Computed values

N vacancy near the interface of SiO$_2$ on Si$_3$N$_4$, 1.8 Å from interface 1 on the amorphous Si$_3$N$_4$ side
functional: hybrid DFT (HSE06)
remark: one site in one model; the defect moves or rebonds away from this site; this method missed its lab check
trap energy E$_T$ − E$_V$ for the +1/-1 transition, with respect to the a-Si$_3$N$_4$ valence band: 2.40 eV